Calculated properties

1. InP, magnesium replacing indium adjacent to oxygen replacing phosphorus (Mg$_{\mathrm{In}}$–O$_{\mathrm{P}}$), C3v-symmetric defect, net charge 0: HSE06 at r2SCAN's lattice bond length Mg-O (at the defect, 64-site cell, one k-point) 2.116 Å